First-principles data

We ran PBEsol on Si2GeO6 [C222] (remark: doubtful: it includes the strain energy of another functional's geometry) and found that its excess enthalpy over a mechanical mixture of P6422 SiO2 and P6422 GeO2 is 3.164 meV/atom.